formula  space group  system  functional  remark  result
orthorhombic CrFeTe2  Imm2  (010) face, d_slab = 11.4 Å  DFT (LDA)  -  net magnetic moment 1.59 μB per atom
orthorhombic FeCoB2  Pmn21  -  WC  -  theoretical band gap 0.00 eV
BeBr2  P3121  neutral Br vacancy, 27-atom cell  DFT-PBE  -  mean outward shift of the defect site's first shell of neighbours 0.806 Å; largest shift of a host atom 1.638 Å
spinel CdIn2O4  Fd-3m  neutral H interstitial, 28-atom cell, from the pure elements  MS2  doubtful: it includes the strain energy of another functional's geometry  formation energy 0.59 eV